First-principles data

formula & symmetry & case & method & remark & result \\
\hline
adsorbate-free Co(0001) surface & - & ordered monolayer of the carboxylic acid C13H26O2 (R-COOH → RCOO* + ½ H2, R = dodecyl), surface density 4.76 molecules per nm², 1 in each cell & rev-vdW-DF2 & this kind of calculation missed its lab check; such changes were mostly too negative & overlayer-induced change in work function ΔW -1.61 eV \\
gas-phase ion-pair formation e⁻ + GeCl3(acac) → GeCl3⁻ + acac⁺ (rearranged) + e⁻ & - & acac: acetylacetonato & PBE0-D3(BJ)//ωB97X-D3(BJ) & not checked against measurements & thermochemical onset at 0 K 7.49 eV \\
amorphous In-Ga-Zn oxide (In:Ga:Zn = 5:1:6) & - & O atom (neighbours Zn at 1.96 Å (which has 4 O), Zn at 2.02 Å (4 O), In at 2.09 Å (4 O), Zn at 2.10 Å (4 O); 2.3 Å from the defect) at an O vacancy (charge 0; the missing O was bonded to 2 In and 2 Zn; nearest metals Zn at 2.1 Å, In at 2.3 Å, Zn at 2.3 Å, In at 2.5 Å and Zn at 2.9 Å) & HSE06 ΔSCF on r2SCAN geometries & not checked against measurements; a learned potential made the glass; it may ionize in a larger cell & O 1s core-level shift (CLS) from the mean O binding energy in the pristine film 0.07 eV \\
sphalerite-structure Al0.67Sc0.33N:(Mg,Hf) with 2.08 at.% Mg and 2.08 at.% Hf relative to all cations & - & unstressed, disorder represented by a single Al30Sc16HfMgN48 quasirandom cell & r2SCAN+rVV10 & - & cell volume per cation 23.54 Å3 \\
W(110) (clean surface) & - & reaction HfCp(NMe2)3 → Hf(C5H5)(NMe2)2* + NMe2* (HfCp(NMe2)3 = (cyclopentadienyl)tris(dimethylamido)hafnium) at a full inhibitor layer of N,N-dimethylaniline (bound by PhNMe2 → C8H10N* + ½ H2; 2.0 per nm²), 1.48 nm² surface unit cell & r2SCAN+rVV10 & not checked against measurements; from a constrained structure, not a true saddle & energy of the transition state with respect to the separated reactants 5.80 eV; ΔE‡ (from the adsorbed state) 6.73 eV; transition-state energy difference between the inhibited and uninhibited surfaces (inhibited − uninhibited, each at its best site) 8.77 eV \\
anatase-type TiO2 with Ti-site co-doping by 1 Ca and 2 Ta per 16 formula units & - & lowest in energy of the arrangements tried, cell shape and volume relaxed, space group P1 & r2SCAN+rVV10 & not checked against measurements & fractional contribution of oxygen to the valence band edge 0.97; titanium character of the conduction-band-edge states 0.94 \\
quartz (silicon dioxide) & #154 & F–Al complex (F_O–Al_Si), charge -1, spin 1/2, about C1 symmetry, nucleus: O with 2 Si at 1.60 to 1.65 Å, 1.65 Å from the atom with the most spin & DD-PBE0 on HSE06 geometries & this charge is never the stable one & ¹⁷O isotropic hyperfine coupling constant -57.7 MHz; b(¹⁷O) in A∥ = a + 2b -3.46 MHz; CQ(¹⁷O) -5.84 MHz; site spin magnetisation (Voronoi-cell integration) 0.026 electrons \\
N in place of one Rh atom 2.2 Å below the Rh(111) surface & - & N relaxes off the site & rev-vdW-DF2 & - & vertical position of N above the clean surface's outermost atoms -0.90 Å; N displacement from the ideal lattice site 2.03 Å; distance between N and the closest Rh atom 1.92 Å; Bader charge of the nitrogen atom -0.76 e; max. host atom displacement 0.19 Å \\
substitutional Ag on the W site in amorphous WN & - & avg. over sites & RPBE on r2SCAN geometries & not checked against measurements; a learned potential made the glass & substitution energy relative to bulk Ag and bulk W 2.05 eV \\
Mg1 Pd1 Y1 & #189 & structure optimized with r2SCAN & LAK + Boltzmann transport with a constant mean free path & the same calculation in r2SCAN missed its lab check; the mean Hall coefficient's sign depends on the scattering that is assumed; so anisotropic that a polycrystal's value can lie far from the mean & apparent Hall density at T = 295 K based on the magnitude of the average RH 6.27 ×10²² cm⁻³; carrier Hall mobility normalised to a mean free path of 1 nm at 295 K 0.587 cm²/(V s) \\
Mo(110) (clean surface) & - & reaction Mo(CO)6 → Mo(CO)5* + CO* at a full inhibitor layer of methanethiol (bound by MeSH → CH3S* + ½ H2; 7.8 per nm²), less one molecule per cell,, 1.54 nm² surface unit cell & rev-vdW-DF2//r2SCAN+rVV10 & not checked against measurements; other bonds change too; the inhibitors move aside, over an unknown barrier & adsorbed-product state energy with respect to the isolated reactants -0.13 eV \\
indium gallium zinc oxide & #160 & F replacing O (F_O), ordered arrangement assumed, charge q = +1, O-site local environment: 1 × Ga, 3 × Zn & hybrid DFT (HSE06) & its small supercell probably lowers the symmetry & interatomic separation r(F-Zn) for the 2 Zn atoms closest to F 2.11 Å; F–Zn stretching force constant for the 2 nearest Zn neighbors 1.7 eV/Å²; d(F–Zn) for the 3rd nearest Zn atom 2.11 Å; F–Zn stretching force constant for the 3rd nearest Zn atom 1.5 eV/Å²; distance between F and its nearest Ga neighbour 2.41 Å; bond-stretching force constant k between F and its nearest Ga neighbor -1.5 eV/Å² \\